Calculated properties

1. VPd5Pt4 in No. 12: DFT-r2SCAN states at the Fermi level per eV per atom of its element (V 3d) 0.61, states at the Fermi level per eV per atom of its element (Pd 4d) 0.87, states at the Fermi level per eV per atom of its element (Pt 5d) 0.91
2. La3Sb in No. 221: r²SCAN+rVV10 states at the Fermi level per eV per atom of its element (La 5d) 1.17, states at the Fermi level per eV per atom of its element (La 4f) 0.14, states at the Fermi level per eV per atom of its element (Sb 5s) 0.009, states at the Fermi level per eV per atom of its element (Sb 5p) 0.16
3. tricopper silicide in No. 65: DFT-r2SCAN states at the Fermi level per eV per atom of its element (Cu 3d) 0.085, states at the Fermi level per eV per atom of its element (Si 3p) 0.30
4. Pd2CuGe4 in R-3m: DFT-r2SCAN states at the Fermi level per eV per atom of its element (Pd 4d) 0.21, states at the Fermi level per eV per atom of its element (Cu 3d) 0.14, states at the Fermi level per eV per atom of its element (Ge 4s) 0.081, states at the Fermi level per eV per atom of its element (Ge 4p) 0.33
5. Ni2B in I4/mcm: DFT-r2SCAN states at the Fermi level per eV per atom of its element (Ni 3d) 0.69, states at the Fermi level per eV per atom of its element (B 2p) 0.20
6. BaPtZn4 in No. 51: DFT-r2SCAN states at the Fermi level per eV per atom of its element (Ba 5d) 0.85, states at the Fermi level per eV per atom of its element (Pt 5d) 0.20, states at the Fermi level per eV per atom of its element (Zn 3d) 0.008
7. NiRu3Al4 in Pmmm: DFT-r2SCAN states at the Fermi level per eV per atom of its element (Ni 3d) 0.30, states at the Fermi level per eV per atom of its element (Ru 4d) 0.95, states at the Fermi level per eV per atom of its element (Al 3p) 0.13
8. Zr2MoPt in No. 123: DFT-r2SCAN states at the Fermi level per eV per atom of its element (Zr 4d) 0.46, states at the Fermi level per eV per atom of its element (Mo 4d) 1.09, states at the Fermi level per eV per atom of its element (Pt 5d) 0.15
9. BaPtAl in Pnma: DFT-r2SCAN states at the Fermi level per eV per atom of its element (Ba 5d) 0.57, states at the Fermi level per eV per atom of its element (Pt 5d) 0.25, states at the Fermi level per eV per atom of its element (Al 3p) 0.72
10. MgRh2Bi2 in No. 59: DFT-r2SCAN states at the Fermi level per eV per atom of its element (Rh 4d) 0.58, states at the Fermi level per eV per atom of its element (Bi 6s) 0.058, states at the Fermi level per eV per atom of its element (Bi 6p) 0.36
11. Zr2BiP in No. 194: DFT-r2SCAN states at the Fermi level per eV per atom of its element (Zr 4d) 0.45, states at the Fermi level per eV per atom of its element (Bi 6s) 0.007, states at the Fermi level per eV per atom of its element (Bi 6p) 0.052, states at the Fermi level per eV per atom of its element (P 3p) 0.021
12. Ni4GeSb in No. 63: DFT-r2SCAN states at the Fermi level per eV per atom of its element (Ni 3d) 0.66, states at the Fermi level per eV per atom of its element (Ge 4s) 0.036, states at the Fermi level per eV per atom of its element (Ge 4p) 0.37, states at the Fermi level per eV per atom of its element (Sb 5s) 0.052, states at the Fermi level per eV per atom of its element (Sb 5p) 0.34
13. Mg5GaSn4 in P4/mmm: DFT-r2SCAN states at the Fermi level per eV per atom of its element (Ga 4s) 0.10, states at the Fermi level per eV per atom of its element (Ga 4p) 0.55, states at the Fermi level per eV per atom of its element (Sn 5s) 0.076, states at the Fermi level per eV per atom of its element (Sn 5p) 0.47
14. YCo2GeB in No. 107: DFT-r2SCAN states at the Fermi level per eV per atom of its element (Y 4d) 0.69, states at the Fermi level per eV per atom of its element (Co 3d) 0.55, states at the Fermi level per eV per atom of its element (Ge 4s) 0.015, states at the Fermi level per eV per atom of its element (Ge 4p) 0.27, states at the Fermi level per eV per atom of its element (B 2p) 0.097
15. zirconium monosulfide in No. 129: DFT-r2SCAN states at the Fermi level per eV per atom of its element (Zr 4d) 1.12, states at the Fermi level per eV per atom of its element (S 3p) 0.11
16. Rb3Ce2ThSe6 in No. 12: r²SCAN+rVV10 states at the Fermi level per eV per atom of its element (Ce 5d) 0.80, states at the Fermi level per eV per atom of its element (Ce 4f) 2.32, states at the Fermi level per eV per atom of its element (Th 6d) 0.94, states at the Fermi level per eV per atom of its element (Th 5f) 0.27, states at the Fermi level per eV per atom of its element (Se 4p) 0.045
17. SrMgPd2Ge2 in P-3m1: DFT-r2SCAN states at the Fermi level per eV per atom of its element (Sr 4d) 0.43, states at the Fermi level per eV per atom of its element (Pd 4d) 0.24, states at the Fermi level per eV per atom of its element (Ge 4s) 0.032, states at the Fermi level per eV per atom of its element (Ge 4p) 0.59
18. Ti3Mo2Ga in No. 65: DFT-r2SCAN states at the Fermi level per eV per atom of its element (Ti 3d) 0.81, states at the Fermi level per eV per atom of its element (Mo 4d) 0.98, states at the Fermi level per eV per atom of its element (Ga 4s) 0.023, states at the Fermi level per eV per atom of its element (Ga 4p) 0.33
19. Ca5PuTe6 in C2/m: r²SCAN+rVV10 states at the Fermi level per eV per atom of its element (Ca 3d) 0.15, states at the Fermi level per eV per atom of its element (Pu 6d) 0.25, states at the Fermi level per eV per atom of its element (Pu 5f) 3.32, states at the Fermi level per eV per atom of its element (Te 5s) 0.001, states at the Fermi level per eV per atom of its element (Te 5p) 0.020
20. Fe2ZrGe in No. 225: DFT-r2SCAN states at the Fermi level per eV per atom of its element (Fe 3d) 1.12, states at the Fermi level per eV per atom of its element (Zr 4d) 0.23, states at the Fermi level per eV per atom of its element (Ge 4s) 0.012, states at the Fermi level per eV per atom of its element (Ge 4p) 0.11
21. YBi2RuO8 in No. 65: DFT-r2SCAN states at the Fermi level per eV per atom of its element (Y 4d) 0.022, states at the Fermi level per eV per atom of its element (Bi 6s) 0.14, states at the Fermi level per eV per atom of its element (Bi 6p) 0.010, states at the Fermi level per eV per atom of its element (Ru 4d) 0.18, states at the Fermi level per eV per atom of its element (O 2p) 0.099
22. Ca3Au3Ga8 in C2/m: DFT-r2SCAN states at the Fermi level per eV per atom of its element (Ca 3d) 0.25, states at the Fermi level per eV per atom of its element (Au 5d) 0.080, states at the Fermi level per eV per atom of its element (Ga 4s) 0.055, states at the Fermi level per eV per atom of its element (Ga 4p) 0.25
23. ordered TiPdAuIn0.5Al0.5 in No. 115: DFT-r2SCAN states at the Fermi level per eV per atom of its element (Ti 3d) 1.28, states at the Fermi level per eV per atom of its element (Pd 4d) 0.23, states at the Fermi level per eV per atom of its element (Au 5d) 0.13, states at the Fermi level per eV per atom of its element (In 5s) 0.018, states at the Fermi level per eV per atom of its element (In 5p) 0.23, states at the Fermi level per eV per atom of its element (Al 3p) 0.31
24. Ba2MgGa3Al4 in No. 115: DFT-r2SCAN states at the Fermi level per eV per atom of its element (Ba 5d) 0.27, states at the Fermi level per eV per atom of its element (Ga 4s) 0.025, states at the Fermi level per eV per atom of its element (Ga 4p) 0.17, states at the Fermi level per eV per atom of its element (Al 3p) 0.22
25. SrVOSe2 in No. 12: DFT-r2SCAN states at the Fermi level per eV per atom of its element (Sr 4d) 0.020, states at the Fermi level per eV per atom of its element (V 3d) 0.79, states at the Fermi level per eV per atom of its element (O 2p) 0.025, states at the Fermi level per eV per atom of its element (Se 4p) 0.26
26. Pt3Zn2Ga in No. 164: DFT-r2SCAN states at the Fermi level per eV per atom of its element (Pt 5d) 0.41, states at the Fermi level per eV per atom of its element (Zn 3d) 0.009, states at the Fermi level per eV per atom of its element (Ga 4s) 0.075, states at the Fermi level per eV per atom of its element (Ga 4p) 0.40
27. NbV2Si in Cmcm: DFT-r2SCAN states at the Fermi level per eV per atom of its element (Nb 4d) 0.43, states at the Fermi level per eV per atom of its element (V 3d) 0.83, states at the Fermi level per eV per atom of its element (Si 3p) 0.047
28. Ti2Pd3Ag in P4/mmm: DFT-r2SCAN states at the Fermi level per eV per atom of its element (Ti 3d) 1.65, states at the Fermi level per eV per atom of its element (Pd 4d) 0.30, states at the Fermi level per eV per atom of its element (Ag 4d) 0.033
29. La4Zn5Ge6 in No. 36: DFT-r2SCAN states at the Fermi level per eV per atom of its element (La 5d) 0.11, states at the Fermi level per eV per atom of its element (La 4f) 0.042, states at the Fermi level per eV per atom of its element (Zn 3d) 0.004, states at the Fermi level per eV per atom of its element (Ge 4s) 0.006, states at the Fermi level per eV per atom of its element (Ge 4p) 0.10
30. HfCrB4 in No. 55: DFT-r2SCAN states at the Fermi level per eV per atom of its element (Hf 5d) 0.31, states at the Fermi level per eV per atom of its element (Cr 3d) 0.89, states at the Fermi level per eV per atom of its element (B 2p) 0.093
31. Mg8Ir in No. 139: DFT-r2SCAN states at the Fermi level per eV per atom of its element (Ir 5d) 0.39
32. Ca3Zn4Ga2 in No. 12: DFT-r2SCAN states at the Fermi level per eV per atom of its element (Ca 3d) 0.56, states at the Fermi level per eV per atom of its element (Zn 3d) 0.009, states at the Fermi level per eV per atom of its element (Ga 4s) 0.026, states at the Fermi level per eV per atom of its element (Ga 4p) 0.42